DFT results

ωB97M-V/SMD//B3LYP-D4 with no outer waters run on the aqueous conversion of [Fe(C2H4NO2)2(H2O)2]⁺ (octahedral, sextet, ligand bound by 2 amine N and 2 carboxyl O) to [Fe(C2H4NO2)(C2H5NO2)(OH)(H2O)2]⁺ (octahedral, sextet, ligand bound by 1 amine N and 2 carboxyl O, protonated at amine N), balanced by liquid water; ligand, in any protonation state: glycinate (remark: not checked against measurements) finished: standard Gibbs energy change at 25 °C = 9.8 kJ/mol
r²SCAN run on a-InGaZnO₄, O atom (bonded to 2 In, 1 Ga and 1 Zn; 3.75 Å from the defect) at an O vacancy (charge +2; the missing O was bonded to 3 In and 1 Ga; nearest metals Ga at 2.2 Å, In at 2.2 Å, In at 2.3 Å, In at 2.6 Å and Ga at 3.4 Å) (remark: not checked against measurements; a learned potential made the glass; without the cell's charged background, about 0.2 eV higher per unit of positive charge; with the core hole its sign may differ) finished: initial-state O 1s binding-energy shift (relative to its element's mean in the defect-free film) = -0.35 eV, initial-state O 1s binding-energy shift (relative to the same atom without the defect) = -0.30 eV
ωB97M-V/C-PCM//B3LYP-D4 run on aqueous-phase scission of the germanium–tin bond in GeH₂(OH)-SnH₃ (a molecular model for GeSn) by the HF₂⁻ ion, microsolvated by 3 additional H2O, c(etchant) = 1 mol/L, direct path without an adduct (remark: this method missed its lab check) finished: Gibbs energy barrier at 25 °C (largest rise from the reactants or any minimum reached first) = 98.8 kJ/mol, log10 of the Eyring rate per bond in s⁻¹ (25 °C, 1 mol/L of etchant) = -4.5
ωB97X-D3(BJ) run on gaseous SnMeCl2, name: dichloro(methyl)tin finished: zero-point energy = 1.039 eV, lowest harmonic wavenumber = 68 cm-1, highest harmonic wavenumber = 3203 cm-1